Calculated properties

Q: What does r²SCAN with spin–orbit coupling give for Hf15SiO32 (P1)?
A: The valence-band spin-splitting energy is 0.00 meV, the conduction band spin-splitting energy is 22 meV and the coefficient α of the linear-in-k spin splitting in the conduction band is 0.08 eV Å.

Task: estimate the r²SCAN with spin–orbit coupling result for CsNb2PS10 (Pc).
Answer: valence-band spin-splitting energy 3 meV, conduction band spin-splitting energy 11 meV and coefficient α of the linear-in-k spin splitting in the conduction band 0.14 eV Å

Task: estimate the r²SCAN with spin–orbit coupling result for barium arsenide (Ba3As2) (No. 122).
Answer: valence-band spin-splitting energy 0.00 meV and conduction band spin-splitting energy 0.00 meV

Q: What does r²SCAN with spin–orbit coupling give for C8H3NOS2 (No. 14)?
A: The valence-band spin-splitting energy is 0.00 meV, the valence-band spin-splitting strength αv is 0.00 eV Å, the conduction band spin-splitting energy is 0.00 meV and the coefficient α of the linear-in-k spin splitting in the conduction band is 0.00 eV Å.

Q: What does r²SCAN with spin–orbit coupling give for CsNaHgSe2 (Cmme)?
A: The valence-band spin-splitting energy is 0.00 meV, the valence-band spin-splitting strength αv is 0.00 eV Å, the conduction band spin-splitting energy is 0.00 meV and the coefficient α of the linear-in-k spin splitting in the conduction band is 0.00 eV Å.

Task: estimate the r²SCAN with spin–orbit coupling result for RbH2SBr (No. 51).
Answer: valence-band spin-splitting energy 0.00 meV, valence-band spin-splitting strength αv 0.00 eV Å, conduction band spin-splitting energy 0.00 meV and coefficient α of the linear-in-k spin splitting in the conduction band 0.00 eV Å

Q: What does r²SCAN with spin–orbit coupling give for double perovskite Ba2LuSbO6?
A: The valence-band spin-splitting energy is 0.00 meV, the valence-band spin-splitting strength αv is 0.00 eV Å, the conduction band spin-splitting energy is 0.00 meV and the coefficient α of the linear-in-k spin splitting in the conduction band is 0.00 eV Å.

Task: estimate the r²SCAN with spin–orbit coupling result for C2H5N3NaO4PS (No. 2).
Answer: valence-band spin-splitting energy 0.00 meV, valence-band spin-splitting strength αv 0.00 eV Å, conduction band spin-splitting energy 0.00 meV and coefficient α of the linear-in-k spin splitting in the conduction band 0.00 eV Å

Task: estimate the r²SCAN with spin–orbit coupling result for Na2Tl2PtO6 (C2/m).
Answer: valence-band spin-splitting energy 0.00 meV, valence-band spin-splitting strength αv 0.00 eV Å, conduction band spin-splitting energy 0.00 meV and coefficient α of the linear-in-k spin splitting in the conduction band 0.00 eV Å

Task: estimate the r²SCAN with spin–orbit coupling result for the thallium cerium fluoride Tl2CeF6 (No. 71).
Answer: valence-band spin-splitting energy 0.00 meV, valence-band spin-splitting strength αv 0.00 eV Å, conduction band spin-splitting energy 0.00 meV and coefficient α of the linear-in-k spin splitting in the conduction band 0.00 eV Å

Q: What does r²SCAN with spin–orbit coupling give for the barium zirconium sulfide Ba3Zr2S7 (No. 65)?
A: The valence-band spin-splitting energy is 0.00 meV, the valence-band spin-splitting strength αv is 0.00 eV Å, the conduction band spin-splitting energy is 0.00 meV and the coefficient α of the linear-in-k spin splitting in the conduction band is 0.00 eV Å.

Task: estimate the r²SCAN with spin–orbit coupling result for Pb3TeO6 (No. 148).
Answer: valence-band spin-splitting energy 0.00 meV, valence-band spin-splitting strength αv 0.00 eV Å, conduction band spin-splitting energy 0.00 meV and coefficient α of the linear-in-k spin splitting in the conduction band 0.00 eV Å

Q: What does r²SCAN with spin–orbit coupling give for C13H9N3O4Se (No. 2)?
A: The valence-band spin-splitting energy is 0.00 meV, the valence-band spin-splitting strength αv is 0.00 eV Å, the conduction band spin-splitting energy is 0.00 meV and the coefficient α of the linear-in-k spin splitting in the conduction band is 0.00 eV Å.

Task: estimate the r²SCAN with spin–orbit coupling result for CsSb4O6Cl (No. 191).
Answer: valence-band spin-splitting energy 0.00 meV, valence-band spin-splitting strength αv 0.00 eV Å, conduction band spin-splitting energy 0.00 meV and coefficient α of the linear-in-k spin splitting in the conduction band 0.00 eV Å

Q: What does r²SCAN with spin–orbit coupling give for AuSeO4 (No. 2)?
A: The valence-band spin-splitting energy is 0.00 meV, the valence-band spin-splitting strength αv is 0.00 eV Å, the conduction band spin-splitting energy is 0.00 meV and the coefficient α of the linear-in-k spin splitting in the conduction band is 0.00 eV Å.

Task: estimate the r²SCAN with spin–orbit coupling result for Cs2S2O6 (P63mc).
Answer: valence-band spin-splitting energy 0.00 meV and conduction band spin-splitting energy 0.00 meV

Task: estimate the r²SCAN with spin–orbit coupling result for C2H4N8O2Zn (No. 15).
Answer: valence-band spin-splitting energy 0.00 meV, valence-band spin-splitting strength αv 0.00 eV Å, conduction band spin-splitting energy 0.00 meV and coefficient α of the linear-in-k spin splitting in the conduction band 0.00 eV Å

Task: estimate the r²SCAN with spin–orbit coupling result for the sodium lead oxide Na6PbO5 (No. 107).
Answer: valence-band spin-splitting energy 0.00 meV and conduction band spin-splitting energy 0.00 meV

Q: What does r²SCAN with spin–orbit coupling give for the rubidium potassium cadmium bromide Rb2KCdBr5 (No. 140)?
A: The valence-band spin-splitting energy is 0.00 meV, the valence-band spin-splitting strength αv is 0.00 eV Å, the conduction band spin-splitting energy is 0.00 meV and the coefficient α of the linear-in-k spin splitting in the conduction band is 0.00 eV Å.

Task: estimate the r²SCAN with spin–orbit coupling result for Ba6Sb2PN (No. 14).
Answer: valence-band spin-splitting energy 0.00 meV, valence-band spin-splitting strength αv 0.00 eV Å, conduction band spin-splitting energy 0.00 meV and coefficient α of the linear-in-k spin splitting in the conduction band 0.00 eV Å

Q: What does r²SCAN with spin–orbit coupling give for CsK2LiH4 (Cmcm)?
A: The valence-band spin-splitting energy is 0.00 meV, the valence-band spin-splitting strength αv is 0.00 eV Å, the conduction band spin-splitting energy is 0.00 meV and the coefficient α of the linear-in-k spin splitting in the conduction band is 0.00 eV Å.

Task: estimate the r²SCAN with spin–orbit coupling result for C10H8I2N2O2Pb (C2/c).
Answer: valence-band spin-splitting energy 0.00 meV, valence-band spin-splitting strength αv 0.00 eV Å, conduction band spin-splitting energy 0.00 meV and coefficient α of the linear-in-k spin splitting in the conduction band 0.00 eV Å

Task: estimate the r²SCAN with spin–orbit coupling result for cadmium(II) oxide (CdO) (No. 136).
Answer: valence-band spin-splitting energy 0.00 meV, valence-band spin-splitting strength αv 0.00 eV Å, conduction band spin-splitting energy 0.00 meV and coefficient α of the linear-in-k spin splitting in the conduction band 0.00 eV Å

Q: What does r²SCAN with spin–orbit coupling give for the magnesium niobium oxide Mg2Nb2O7 (No. 2)?
A: The valence-band spin-splitting energy is 0.00 meV, the valence-band spin-splitting strength αv is 0.00 eV Å, the conduction band spin-splitting energy is 0.00 meV and the coefficient α of the linear-in-k spin splitting in the conduction band is 0.00 eV Å.

Task: estimate the r²SCAN with spin–orbit coupling result for C19H14F3OP (No. 2).
Answer: valence-band spin-splitting energy 0.00 meV, valence-band spin-splitting strength αv 0.00 eV Å, conduction band spin-splitting energy 0.00 meV and coefficient α of the linear-in-k spin splitting in the conduction band 0.00 eV Å

Q: What does r²SCAN with spin–orbit coupling give for the potassium scandium fluoride K2ScF5 (No. 12)?
A: The valence-band spin-splitting energy is 0.00 meV, the valence-band spin-splitting strength αv is 0.00 eV Å, the conduction band spin-splitting energy is 0.00 meV and the coefficient α of the linear-in-k spin splitting in the conduction band is 0.00 eV Å.

Task: estimate the r²SCAN with spin–orbit coupling result for Ca3PBr3 (No. 214).
Answer: valence-band spin-splitting energy 0.00 meV and conduction band spin-splitting energy 0.00 meV

Q: What does r²SCAN with spin–orbit coupling give for C14H9CuN6S (No. 40)?
A: The valence-band spin-splitting energy is 3 meV, the valence-band spin-splitting strength αv is 0.09 eV Å and the conduction band spin-splitting energy is 0.00 meV.

Task: estimate the r²SCAN with spin–orbit coupling result for LiAl(PO4)(OH) (P-1).
Answer: valence-band spin-splitting energy 0.00 meV, valence-band spin-splitting strength αv 0.00 eV Å, conduction band spin-splitting energy 0.00 meV and coefficient α of the linear-in-k spin splitting in the conduction band 0.00 eV Å

Task: estimate the r²SCAN with spin–orbit coupling result for Tl2MgCl3F (Immm).
Answer: valence-band spin-splitting energy 0.00 meV, valence-band spin-splitting strength αv 0.00 eV Å, conduction band spin-splitting energy 0.00 meV and coefficient α of the linear-in-k spin splitting in the conduction band 0.00 eV Å

Task: estimate the r²SCAN with spin–orbit coupling result for Fr3Hg2Cl2F5 (No. 139).
Answer: valence-band spin-splitting energy 0.00 meV, valence-band spin-splitting strength αv 0.00 eV Å, conduction band spin-splitting energy 0.00 meV and coefficient α of the linear-in-k spin splitting in the conduction band 0.00 eV Å

Q: What does r²SCAN with spin–orbit coupling give for Ce3Sb2N2 (C2/m)?
A: The valence-band spin-splitting energy is 0.00 meV, the valence-band spin-splitting strength αv is 0.00 eV Å, the conduction band spin-splitting energy is 0.00 meV and the coefficient α of the linear-in-k spin splitting in the conduction band is 0.00 eV Å.